Calculated properties

V_O near the a-HfO2/a-Al2O3 interface, interface 1, depth 0.1 Å into a-Al2O3, CN(Al) = 1, CN(Hf) = 2
functional: r²SCAN
remark: one site in one model; the glass itself may hold the carrier; the defect moves or rebonds away from this site; a lower structure may be missing; the same calculation in HSE06 missed its lab check
transition level above valence band of amorphous HfO2 (+2/-1): 4.09 eV